With r²SCAN with HSE06 band edges, we obtain for an oxygen vacancy (Vac_O) in scheelite-type scandium vanadate (space group I41/a) a zero-phonon line energy E_ZPL for capture of a hole by the defect with charge +1 of 2.48 eV, an E_rel (h⁺ capture at q = +1) of 1.03 eV, an average vibrational quantum for hole capture by a center of charge +1 of 68 meV, a crossing-point barrier for nonradiative multiphonon hole capture by the center in charge state +1 of 0.52 eV, a photoluminescence peak energy for radiative recombination of a valence-band hole with the defect in charge state +1 of 1.46 eV and a luminescence band width at 300 K for capture of a hole by the defect with charge +1 of 0.67 eV.